Computed values

DFT-LDA gives In2Ga2B4AsP7 (P1) (P1 ordered phase, 17% dissimilar pairs) (remark: doubtful: a label or description may not fit the structure that was computed) a calculated smallest direct gap of 0.272 eV. WC+SOC gives AuPb (P63/mmc) a D(E) averaged from about 0.2 eV below to about 0.2 eV above E_F of 0.354 states/eV per atom and an average Fermi velocity of 10.47 10⁵ m/s. DFT (r2SCAN) predicts that Ga2AlAs3 (Cmc21) (Cmc21 ordered phase, 44% dissimilar pairs) has an enthalpy of formation of -0.50 eV/atom. DFT-LDA predicts that GdCuOSe (P4/nmm) has a maximum spin magnetic moment on a single atom of 6.989 Bohr magnetons. DFT (PBEsol) gives Fe2Au5Si (Pbam) (remark: not the ground state) a cell volume per atom of 15.5 Å^3/atom. rVV10 predicts that C8H6N2O2Te4 (P-1) has a cell volume per atom of 14.6 Å^3/atom. rev-vdW-DF2 gives As2S2Se (R-3m) a conduction-band effective mass of 0.16 mₑ. OFR2 predicts that Sc2C (P-3m1) (-1.5% isotropic strain within the (0001) plane) has a cell volume per atom of 17.3 Å^3/atom.